First-principles data

AlBeMgCuS4 (Pc) by HSEsol -> formation energy from the elements -1.18 eV per atom
CdSb2O6 (P312), (0001) surface plane by r2SCAN -> surface energy σ 1.11 J/m^2